tetragonal ordered Ga₀.₅Al₀.₅P in P-4m2, tetragonal, biaxial ε_∥ = -2.4%, (100) plane / PBEsol / average electron effective mass: 0.40 m_0
InGa3Al4N8 in Cm / r2SCAN / average electron effective mass: 0.25 m_0
trigonal As1 Ga3 P2 in P3m1, trigonal, [11-20], [0001] shear strain component = +3% / PBE+D3(BJ) / average electron effective mass: 0.18 m_0
orthorhombic As1 Cl1 Cu1 Ga1 in I2₁2₁2₁, orthorhombic / PBE (remark: doubtful: the gap is so narrow that the bands may be inverted) / average electron effective mass: 0.08 m_0
tetragonal copper(I) vanadate in I-42m, tetragonal / r²SCAN+SOC / average electron effective mass: 0.59 m_0
monoclinic Hf1 O8 Ti2 Zr1 in Pm, monoclinic, biaxial ε_∥ = +1.6%, (001) plane / PBE / average electron effective mass: 1.04 m_0
Al4P3Sb in Cm, +2.4% shear strain between [010] and [001] / PBEsol (remark: doubtful) / average electron effective mass: 0.32 m_0
rhombohedral Al1 Ga1 In2 S6 in R3, rhombohedral, ordered, space group R3, 88% unlike pairs / PBEsol / average electron effective mass: 0.11 m_0
monoclinic Al2 Ga1 N3 in Pm, monoclinic, uniaxial strain ∥ [010]: +1% / PBE / average electron effective mass: 0.26 m_0
hexagonal Br1 Mg2 P1 in P-6m2, hexagonal, [1-100], [11-20] shear strain component = +4.5% / PBEsol (remark: doubtful: differences from other cells or methods may come from unequal k-meshes, smearings or other settings) / average electron effective mass: 0.23 m_0
rhombohedral K2 Nb1 O6 Ta1 in R3m, rhombohedral, biaxial ε_∥ = -2.25%, (0001) plane / LDA (remark: doubtful) / average electron effective mass: 0.44 m_0
tetragonal O5 Ti1 W1 in I4mm, tetragonal / PBEsol / average electron effective mass: 0.37 m_0
orthorhombic KCNS / vdW-DF / average electron effective mass: 1.00 m_0
monoclinic lead sesquioxide in P2₁/c, monoclinic, +3.6% strain along the [100] axis, no transverse cell relaxation / PBEsol / average electron effective mass: 1.34 m_0
rhombohedral Au1 Br2 Na1 in R-3m, rhombohedral, at a pressure of 0.5 GPa / r2SCAN / average electron effective mass: 0.27 m_0
tetragonal Hf1 O6 Sr2 Ti1 in P4/mmm, tetragonal, at a pressure of 12 GPa / PBE / average electron effective mass: 0.61 m_0
B3P2As in I-4m2, -1% uniaxial strain along [100] / r²SCAN+D3(BJ) (remark: doubtful) / average electron effective mass: 0.32 m_0
monoclinic ordered Hf₀.₂₅Ti₀.₇₅O₂ in Pm, monoclinic, biaxial ε_∥ = -2%, (001) plane / PBEsol / average electron effective mass: 2.23 m_0
monoclinic ordered W₀.₂₅Mo₀.₇₅O₃ in Pm, monoclinic / PBEsol / average electron effective mass: 0.92 m_0
monoclinic ordered Ga₀.₅Al₁.₅Se₃ in Cm, monoclinic / LDA (remark: doubtful) / average electron effective mass: 0.17 m_0
tetragonal Ba1 Cl2 O2 Zr1 in P4mm, tetragonal / PBE / average electron effective mass: 0.74 m_0
orthorhombic ordered W₀.₇₅Mo₀.₂₅O₃ in Pmm2, orthorhombic, biaxial ε_∥ = -1.5%, (001) plane / PBE (remark: doubtful) / average electron effective mass: 0.25 m_0
orthorhombic In1 N8 Sc6 Y1 in Pmm2, orthorhombic, biaxial ε_∥ = +0.75%, (001) plane / PBE / average electron effective mass: 0.28 m_0
orthorhombic Hf2 O6 Pb1 Sn1 in Amm2, orthorhombic / GLLB-SC / average electron effective mass: 0.39 m_0
rhombohedral Hf1 N4 Si2 in R3m, rhombohedral, lattice fixed to that of GeSi₂N₄ / r²SCAN+rVV10 / average electron effective mass: 0.47 m_0
ordered GeSe₀.₅Te₀.₅, free-standing 2D crystal, uniaxial strain ε_yy = +1%, y in-plane and ⊥ shortest lattice vector / LDA+SOC / average electron effective mass: 0.60 m_0
monoclinic Br6 Pb1 Rb2 Sr1 in P2₁/c, monoclinic / PBE / average electron effective mass: 0.39 m_0
trigonal ordered In₀.₃₇₅Al₀.₆₂₅Sb in P3m1, trigonal / r2SCAN / average electron effective mass: 0.16 m_0
monoclinic Al1 N4 Sc2 Y1 in Cm, monoclinic, lattice fixed to that of Sc₂InAlN₄ / PBE (remark: doubtful: the gap is so narrow that the bands may be inverted) / average electron effective mass: 0.26 m_0
hexagonal Cl1 Ga2 P1 in P-6m2, hexagonal / rev-vdW-DF2 (remark: doubtful) / average electron effective mass: 0.61 m_0
orthorhombic Cr1 O6 Rb1 V1 in Imma, orthorhombic / vdW-DF-C09 / average electron effective mass: 0.50 m_0
MgGeSi2O6 in R3 / mBJ (remark: doubtful) / average electron effective mass: 2.57 m_0